Calculated properties

Task: estimate the r²SCAN result for an interstitially incorporated O$_{2}$ molecule in amorphous-phase In$_{2}$O$_{3}$ (adjacent to a void, where the charge 0 state is a triplet O$_{2}$ molecule with no metal bound to either O, Fermi energy at the conduction band edge, relative to gaseous O$_{2}$) (remark: a learned potential made the glass; not checked against measurements, and a related check on crystals missed; without dispersion; one site in one model).
Answer: E$_{form}$, charge state 0 0.60 eV and E$_{form}$, charge state -1 1.12 eV

Q: What does rev-vdW-DF2 give for the reaction Ti(Cp)* + H* → Ti* + CpH* on N/Ti-terminated TiN(100) (remark: this method puts whole depositions too far uphill)?
A: The energy change of the surface reaction, each species adsorbed on its own is 1.95 eV.

Task: estimate the LAK on r2SCAN geometries result for SnO$_{2}$ (P42/mnm) doped on the Sn site at an atomic ratio Zr/(Zr+Sn) of 4.17% (1.1×10²¹ cm⁻³) (periodic neutral impurities, r2SCAN lattice of the undoped host, spin-orbit coupling neglected) (remark: not checked against measurements).
Answer: mean energy of the lowest Zr d level in the conduction band (above the valence band edge) 4.62 eV, bottom of the lowest Zr d level in the conduction band (above the valence band edge) 4.42 eV, top of the lowest Zr d level in the conduction band (above the valence band edge) 4.69 eV, filling of the lowest Zr d level in the conduction band 0.0 % and share on Zr of the lowest Zr d level in the conduction band 56 %

Task: estimate the r²SCAN result for interstitial Ca in amorphous SiBCN containing 8% H (for q = 0, averaged over cells with only the lowest-energy site of each counted) (remark: not checked against measurements; the glass is a bond-switching model; the guest binds to a flaw of the glass in some cells; the glass settled further in some cells).
Answer: E$_{sol}$ (ref. bulk Ca) -3.51 eV and formation energy with μ_Ca set to the energy of an isolated Ca atom -5.61 eV

Task: estimate the transition-state theory on optB88-vdW//r2SCAN+rVV10 (no better than guessing on published processes) result for the initial uptake of bis(ethylcyclopentadienyl)ruthenium after the inhibitor acetic acid (100 Pa; a layer with a one-molecule gap in each cell wherever it stays, which leaves SiOCH with none) on pristine W(110) against a methylated amorphous SiO$_{2}$ model of SiOCH bearing 2.8 Si-CH$_{3}$ and 1.4 OH groups per nm² (10 Pa precursor partial pressure) (remark: r2SCAN+rVV10 missed its lab check on sticking probabilities; first steps on ideal surfaces, not a film's selectivity; one patch of a glass that a learned potential made; the slab may have a lower form; this approach missed its lab check on selectivity; uptake on SiOCH may be too high; uptake on W(110) is rough).
Answer: decadic logarithm of the uptake rate ratio r(W(110))/r(SiOCH) at 250 °C -1.8 and decadic logarithm of the uptake rate ratio r(W(110))/r(SiOCH) at 350 °C -2.4

Task: estimate the rev-vdW-DF2 result for SiCl adsorbate on Ru/Si-terminated RuSi(110) in the CsCl structure.
Answer: net Bader charge of the adsorbate 0.44 e, work function change upon adsorption at one adsorbate per 0.97 nm² -0.07 eV and highest harmonic wavenumber of the adsorbate 591 cm⁻¹

Q: What does r2SCAN+rVV10//rev-vdW-DF2 give for the (010) surface of Rh$_{2}$Si (rhodium silicide) in #62 (axes: 5.5 × 3.9 × 7.4 Å) (remark: not checked against measurements)?
A: The workfunction is 4.9 eV.

Q: What does harmonic transition-state theory on optB88-vdW//rev-vdW-DF2 give for the reaction RuO4* → RuO3* + O* on Al-terminated RuAl(100) (remark: the same calculation in rev-vdW-DF2 missed its lab check on barriers; the surface itself rearranges; the barrier may be too low, as DFT didn't follow the whole path)?
A: The log10 of the forward rate constant in s⁻¹ at 200 °C is 5.3, the log10 of the forward rate constant in s⁻¹ at 300 °C is 6.7 and the log10 of the forward rate constant in s⁻¹ at 400 °C is 7.7.